Crystal & Space group & Theory & Wavenumber of the lowest-lying optical phonon at the Brillouin zone centre (negative if imaginary) [cm-1] \\
\hline
SrPbS₂ & P4/mmm, No. 123 & GGA-PBEsol & 51.33 \\